DFT results

Calculations on the reaction chd* → cyclo[CH2CHCHCHCHCH]* + H* on Ru(0001) precovered with 9.8 O per nm² (1.02 nm² cell, chd: 1,3-cyclohexadiene) with rev-vdW-DF2 yield a C-H distance in the transition state (breaking bond) of 1.52 Å, a magnitude of the transition state's imaginary frequency (rigid slab) of 904 cm-1, a net Bader charge on the adsorbate in the transition state of 0.04 e and a zero-point correction to the forward barrier of -0.15 eV.